Formula & System & Functional & Remark & O 1s XPS binding energy shift (initial-state approximation) referenced to the mean of all O sites in the defect-free film [eV] & Initial-state contribution to the O 1s binding energy shift, referenced to the same atom with no defect present [eV] \\
\hline
amorphous InGaZnO4 of low density (4.75 g/cm³) & O atom (bonded to 2 In, 1 Ga and 1 Zn; 3.06 Å from the defect) at an O vacancy holding one H (charge +1; as H on metal; the missing O was bonded to 3 In; nearest metals In at 2.2 Å, In at 2.2 Å, In at 3.0 Å, Zn at 3.2 Å and In at 3.7 Å) & r²SCAN & not checked against measurements; a learned potential made the glass; without the cell's charged background, about 0.2 eV higher per unit of positive charge; with the core hole its sign may differ & 0.59 & 0.04 \\